Simulation summary

SiC (P63mc), mode I cleavage on (11-20), 4H phase, cut across a 1.54 Å interplanar gap, Si and C in the top layer of each surface | r²SCAN | number of broken bonds per unit area: 14.9 per nm² | longitudinal elastic constant normal to the plane: 528 GPa
TiB2 (P6/mmm), mode I cleavage on (10-10), AlB2 structure, interlayer spacing of 0.87 Å at the cleavage plane before separation, one face B-terminated and the other Ti-terminated | r²SCAN | number of broken bonds per unit area: 71.8 per nm² | longitudinal elastic constant normal to the plane: 677 GPa